quartz (SiO$_2$) (P3$_2$21, #154), N$_{\mathrm{i}}$ center, charge state -2, total spin 1/2, approximate point group C1 | r²SCAN on HSE06 geometries (remark: this charge is never the stable one) | total spin-up minus spin-down population of the N atoms: 0.70 electrons | total spin-up minus spin-down population of the O atoms: 0.30 electrons | total spin-up minus spin-down population of the Si atoms: -0.01 electrons
neutral K atom interacting with a neutral Mn atom in vacuum, energies in the center-of-mass system, classical scattering by the repulsive branch of the lowest state identified | scalar-relativistic ωB97M-V (remark: not checked against measurements) | MTCS at 100 eV: 3.19 Å² | MTCS at 300 eV: 1.83 Å² | MTCS at 1000 eV: 0.961 Å² | MTCS at 3000 eV: 0.453 Å²
orthorhombic Pd$_3$NaSi$_2$ (Imm2, #44), r²SCAN geometry, c < a < b setting | r²SCAN + SOC + Boltzmann transport with a constant relaxation time (remark: the same calculation in r2SCAN missed its lab check on Hall coefficients for a constant mean free path) | weak-field ordinary Hall coefficient at 295 K with the magnetic field along the a axis: 0.054 ×10⁻¹⁰ m³/C | ordinary R$_H$ (B ∥ b, B → 0, 295 K): -11.7 ×10⁻¹⁰ m³/C | R$_H$ (ordinary, B → 0, B ∥ c, T = 295 K, negative if electron-like): -8.66 ×10⁻¹⁰ m³/C | ordinary Hall effect (OHE) coefficient averaged over orientations at 295 K (weak field, negative for electrons): -6.78 ×10⁻¹⁰ m³/C
P at the Σ9 (221)[1-10] symmetric tilt grain boundary in fcc Rh, interstitial, 4.62 solute atoms per nm² | r²SCAN + Landauer transport (remark: this method missed its lab check on pure metals' clean boundaries; may not be converged) | impurity-induced excess boundary resistance (resistance × area): 0.113 fΩ m² | area-normalized resistance: 0.517 fΩ m² | R̄: 53.9 % | Landauer conductance divided by cross-sectional area: 1.041 ×10¹⁵ S/m²